Calculated properties

Q: What does GGA-PBE give for ZrGeSb (space group P4/nmm)?
A: The formation energy from the elements is -0.60 eV/atom.

Q: What does r2SCAN+U give for Na₂FeCl₄ (space group I4₁/amd)?
A: The net magnetic moment μ is 0.00 μ_B/atom.